DFT results

InGaTeO6 [P4_2nm, No. 102] was studied in hybrid DFT (HSE06), where its calculated E_g^dir equals 2.72 eV.